DFT results

In6As3SbP2(10-10) surface in P31m, trigonal, 19.3 Å slab by PBEsol -> electron affinity χ 4.34 eV
Li2TeO4 (lithium tellurate) in Cmcm, orthorhombic by PBEsol -> E_form -1.47 eV per atom